We ran rev-vdW-DF2 on monoclinic HfSSe in C2/m (shear strain of +3.6% between the [010] and [100] directions) and found that its directional harmonic mean hole mass ⟨1/mh*⟩⁻¹ is 0.281 m₀, its E_strain is 1.606 meV per atom and its shearing stress (τ) is 0.595 GPa.
We ran DFT (PBE) on monoclinic LiCuO2 in C2/m (remark: doubtful: it includes the strain energy of another functional's geometry) and found that its ΔHf is -1.09 eV/atom.
We ran LDA+SOC on Ba2SbI in P4/mmm (+2.4% biaxial strain in the (001) plane) and found that its avg. Fermi velocity vF is 2.430 10⁵ m/s.
When a freestanding sheet of SnZnSSe is calculated with HSEsol, the computed minimum direct band gap is 1.129 eV.
When B8 FeO in P63/mmc (uniaxial strain ε = +3% along [11-20]) is calculated with DFT (PBE), the mean ε_trans is -1.008 %.
We ran PBEsol+D3 on tetragonal KLaSn2O6 in I-42m ((001) plane strained biaxially by -1.5%) and found that its directional harmonic mean hole mass ⟨1/mh*⟩⁻¹ is 1.306 m₀, its E_strain is 5.078 meV per atom and its average in-plane stress (σxx + σyy)/2 (tensile > 0) is -4.162 GPa.
We ran revTPSS on rhombohedral Li4CaCdGe2 in R-3m and found that its DOS near EF (about ±0.2 eV) is 0.232 states/eV per atom.
When hexagonal Na2Se in P63/mmc (at the lattice parameters of Na2S) is calculated with PBE+D4, the computed minimum direct band gap is 1.577 eV.